Computed values

Bi3InS3Se3 (space group Cm, #8) / PBE+D3(BJ) / lattice parameter a: 6.980 Å / b: 4.038 Å / lattice constant c: 18.59 Å
stishovite (silica), (100) slab, 6.3 Å film / LDA (remark: doubtful: it includes the strain energy of another functional's geometry) / surface energy per unit area: 1.65 J m-2; vs lab value: SiO2 (amorphous): mean surface energy = 0.259 J/m² (296 K, heat of solution)
LiAg2Br3 (space group Cmmm, #65), (100) slab, 8.4 Å film / WC / IP: 5.11 eV
Sn2GeSTe2 (space group P3m1, #156) / GGA-PBEsol / stiffness matrix element C33: 53.73 GPa / stiffness matrix element C44: 38.55 GPa / Poisson's ratio (Voigt–Reuss–Hill average): 0.240 / longitudinal acoustic velocity (polycrystalline average): 3.621 km/s / polycrystalline transverse sound velocity: 2.117 km/s / Debye temperature (elastic): 233.6 K